HSE06 hybrid DFT gives the Zr-Nb compound ZrNb (#25) a formation energy of 0.2 eV per atom.
SG4 gives the Y-Pd-Cd compound Y3Pd2Cd (#123) a formation energy of -0.7 eV per atom.
MS-PBEl predicts that niobium sulfide (NbS) (#225) has a formation energy of -0.4 eV per atom.
r2SCAN meta-GGA gives C2InSnV4 (#187) a formation energy of -0.4 eV per atom.